DFT results

r2SCAN+D4 predicts that a tetragonal HfCl(001) slab [#129] has a surface energy of 0.12 J m-2.